Calculated properties

Ag2CuPSe4 (I-4, no. 82) / r2SCAN / main component V_zz of the EFG tensor at Se: 43.3 ×10²¹ V/m² / EFG asymmetry (Se): 0.06
GeTe2 (C2/c) / r2SCAN+rVV10 / V/N: 35.0 Å³ per atom
AgMnCl4 (C2/c) / r2SCAN+U+rVV10 / electron m* at 8° relative to the a axis: 2.8 m_e / electron effective mass in a direction tilted 8 degrees from the perpendicular to the ab plane: 7.7 m_e / m_e*[010]: 23 m_e
RbAcSiSe4 (P2_1/m, no. 11) / r2SCAN+rVV10 / E_form: -1.53 eV per atom
Ta6Cr5Ru (Immm, no. 71) / r2SCAN / main component V_zz of the EFG tensor at Ru: -0.41 ×10²¹ V/m² / EFG asymmetry (Ru): 0.58 / magnitude of C_Q(Ru): 4.61 MHz / highest Ru NQR frequency: 1.31 MHz
SrAl2Sn2 (I4/mmm) / r2SCAN / V/N: 26.9 Å³ per atom
TiAsSe4 (C2/m, no. 12) / r2SCAN+rVV10 / ⟨q_Bader⟩(Ti): 1.71 e / ⟨q_Bader⟩(As): 0.66 e / ⟨q_Bader⟩(Se): -0.59 e
RbAuZrTe3 (P2_1/m, no. 11) / r2SCAN+rVV10 / Au–Te nearest-neighbor distance: 2.72 angstrom / Zr–Te nearest-neighbor distance: 2.83 angstrom / Rb–Te nearest-neighbor distance: 3.58 angstrom